Calculated properties

DFT (r2SCAN) run on amorphous In-Ga-Zn-O (In:Ga:Zn = 5:1:6), In atom (bonded to 6 O; 2.78 Å from the defect) at interstitial H (charge +1; as a hydroxyl; nearest metals In at 2.6 Å, Zn at 2.7 Å, In at 2.8 Å, In at 2.8 Å and Ga at 2.9 Å) (remark: not checked against measurements; a learned potential made the glass; without the cell's charged background, about 0.2 eV higher per unit of positive charge; with the core hole its sign may differ) finished: initial-state In 1s core-level shift (CLS) from the mean In binding energy in the defect-free film = -0.06 eV, initial-state In 1s core-level binding energy shift relative to the same atom in the defect-free structure = 0.08 eV